Calculated properties

Task: estimate the HSE06 hybrid DFT result for triclinic tin vanadium oxide SnV4O12 (P-1).
Answer: calculated minimum direct band gap 3.66 eV and calculated E_gap with SO coupling 3.65 eV